According to r²SCAN+rVV10, a surface Si atom (bonded to 4 Ni and Si, and to Si of the adsorbate; 0.1 Å above the adsorbate-free surface's top heavy atom; one of 2 alike) beside reacted SiH3 (split into SiH2 (on Ni and Si) and H (on Si)) on bare NiSi(010), in the setting Pnma, whose b is the shortest axis (coverage 0.89 per nm²) (remark: the thin slab distorts; the surface is metastable, as it has a lower form; other products may be lower) has a shortest bond length Si-Ni of 2.27 Å, a longest bond length Si-Ni of 2.45 Å, a bond length Si-Si of 2.54 Å and a bond length Si-Si (to the adsorbate) of 2.35 Å.